{"formula": "intermetallic Mg4Sn3", "sg": "Immm, No. 71", "case": "at 2 GPa", "xc": "DFT-LDA", "density of states within about 0.2 eV of the Fermi energy [states/eV per atom]": 0.366}
{"formula": "CuPS2", "sg": "R3m", "xc": "DFT-LDA", "density of states within about 0.2 eV of the Fermi energy [states/eV per atom]": 0.235, "avg. Fermi velocity vF [10⁵ m/s]": 2.725}
{"formula": "intermetallic MnRh2Al4", "sg": "P4/mmm, No. 123", "xc": "DFT (PBEsol)", "magnetization M [μB per atom]": 0.00}
{"formula": "A15 RhCr3", "case": "-0.5% biaxial strain in the (001) plane", "xc": "hybrid DFT (HSE06)", "volume per atom [Å³ per atom]": 11.8}
{"formula": "CdZnSSe", "sg": "R3m", "xc": "DFT-LDA", "volume per atom [Å³ per atom]": 22.5}
{"formula": "Mo4ZrSTe9", "sg": "Cm", "xc": "hybrid DFT (HSE06)", "remark": "doubtful: it includes the strain energy of another functional's geometry", "ΔEf [eV/atom]": -0.45}
{"formula": "L12 Pd3Sn", "sg": "Pm-3m", "case": "+1.5% biaxial strain in the (111) plane", "xc": "DFT (r2SCAN)", "strain energy [meV per atom]": 5.972, "mean in-plane stress (negative in compression) [GPa]": 3.843}
{"formula": "PtAgO2", "sg": "P2/m", "xc": "SevenNet-0 (machine-learned potential)", "volume per atom [Å³ per atom]": 14.3}
{"formula": "C2As2F12N2Te4", "sg": "P21/c, No. 14", "case": "at 4 GPa", "xc": "DFT-LDA", "calculated bandgap [eV]": 1.34}
{"formula": "Cd4HgZnS6", "sg": "P3m1", "case": "on the lattice of Cd4HgZnSe6", "xc": "hybrid DFT (HSE06)", "calculated bandgap [eV]": 1.45}
{"formula": "Cs3Ag2I (cesium silver iodide)", "sg": "P4/mmm, No. 123", "case": "+1.5% uniaxial strain along [100]", "xc": "hybrid DFT (HSE06)", "calculated bandgap [eV]": 0.44}
{"formula": "Au5Al", "sg": "Pmmn", "xc": "hybrid DFT (HSE06)", "volume per atom [Å³ per atom]": 17.1}
{"formula": "In4NAs3", "sg": "Pmm2", "xc": "DFT (PBEsol)", "ΔEf [eV/atom]": -0.05}
{"formula": "Cd2Pb2S3Se", "sg": "Pmm2, No. 25", "xc": "CAM-B3LYP", "calculated bandgap [eV]": 4.28}
{"formula": "C2H6Se6", "sg": "P21/c, No. 14", "case": "-1.5% uniaxial strain along [010]", "xc": "PBE0", "calculated lowest direct bandgap [eV]": 2.082}
{"formula": "LaNa2SbTe3S", "sg": "Pm, No. 6", "xc": "rVV10", "volume per atom [Å³ per atom]": 31.7}